{"compound": "cubic La3YN", "space_group": "No. 221", "method": "DFT (PBE)", "density of electronic states g(E) within roughly 0.2 eV on either side of the Fermi level [states/eV per atom]": 1.120}
{"compound": "cubic Nb3FeAl2C", "space_group": "No. 227", "method": "DFT (PBE)", "a-axis lattice constant [angstrom]": 11.65}